Computed values

α-quartz silica, arsenic on the silicon site paired with aluminum on the silicon site, charge -1, spin 1/2, about C1 symmetry, nucleus: Si with 4 O at 1.61 to 1.62 Å, 3.12 Å from the atom with the most spin by HSE06 hybrid DFT (remark: this charge is never the stable one; the isotropic part lacks core polarization) -> isotropic hyperfine constant a(²⁹Si) 3.34 MHz, ²⁹Si anisotropic HFCC A_aniso (A∥ = A_iso + 2A_aniso) -1.63 MHz
diamond cubic silicon in Fd-3m, vanadium at an interstitial site, charge +2, spin 3/2, about Td symmetry, nucleus: Si with 4 Si at 2.36 to 2.42 Å and 1 V at 2.76 Å, 2.76 Å from the atom with the most spin, mean of 6 alike by r²SCAN on HSE06 geometries (remark: the isotropic part lacks core polarization) -> isotropic hyperfine constant a(²⁹Si) -2.17 MHz, ²⁹Si anisotropic HFCC A_aniso (A∥ = A_iso + 2A_aniso) -3.40 MHz